1. Sn3CGe2 [P3m1]: GGA-PBEsol (remark: doubtful) density of electronic states g(E) within roughly 0.2 eV on either side of the Fermi level 0.120 states/eV per atom
2. NbW3Se8 [Pmm2]: rVV10 mean atomic volume 21.7 Å^3/atom
3. TiSi (010) [Cmmm], 4.2 Å film: GGA-PBEsol density of electronic states g(E) within roughly 0.2 eV on either side of the Fermi level 0.540 states/eV per atom
4. ordered W0.5Mo0.5Si2 [Cmmm], neutral molybdenum-site vacancy, 36-atom cell: GGA-PBE density of electronic states g(E) within roughly 0.4 eV on either side of the Fermi level 0.132 states/eV per atom